First-principles data

Q: What does harmonic transition-state theory on RPBE//rev-vdW-DF2 give for the reaction Rh(acac)(cod)* → Rh(acac)* + cod* on Rh(211) precovered with 1.1 acac per nm² (1.78 nm² cell, acac: acetylacetonate, cod: 1,5-cyclooctadiene) (remark: the barrier may be far too high, as the path may not begin at the reactant's lowest pose; close to its periodic image, so may depend on the cell's size; DFT didn't follow the whole path; may be too fast, as any rise to the separated fragments isn't counted)?
A: The log10 of the reactive uptake coefficient at 300 °C, excluding site blocking by the layer is -16.7.

Task: estimate the harmonic transition-state theory on rev-vdW-DF2 result for MoO2F2(a) → MoO2F(a) + F(a) on the Mo(110) surface with a preadsorbed oxygen density of 10.7 atoms/nm² (surface cell area 1.12 nm²) (remark: this method missed its lab check on clean surfaces' barriers; the layer has a lower arrangement that the search missed; the layer rearranges into a higher form than its reference, and a lower one may exist).
Answer: log10 of the reactive uptake coefficient at 300 °C, excluding site blocking by the layer 0.0

Task: estimate the harmonic transition-state theory on r2SCAN+rVV10//rev-vdW-DF2 result for the reaction RuCl2(CO)3* → RuCl(CO)3* + Cl* on Ru(0001) precovered with 11.8 Si per nm² (1.02 nm² cell) (remark: the same calculation in rev-vdW-DF2 missed its lab check on clean surfaces' barriers; the layer has a lower arrangement that the search missed; an earlier saddle may be higher; may be too fast, as any rise to the separated fragments isn't counted).
Answer: log10 of the reactive uptake coefficient per gas-surface collision at T = 300 °C 0.0

Task: estimate the harmonic transition-state theory on optB88-vdW//rev-vdW-DF2 result for H2O2* → OOH* + H* on Ir(111) precovered with 2.9 CH2CHCH2/nm² (surface cell area 1.03 nm²) (remark: the same calculation in rev-vdW-DF2 missed its lab check on clean surfaces' barriers; any barrier to entering the layer is left out).
Answer: log10 of the reactive uptake coefficient at 300 °C, excluding site blocking by the layer -2.0